Computed values

MgZn7Se8 (F-43m, no. 216), Na-for-Zn substitution (NaZn), an ordered alloy, on the 24g site with 4 Se neighbours at a mean 2.46 Å by DFT-r2SCAN -> Bader charge of the Na atom (defect charge -1) 0.82 e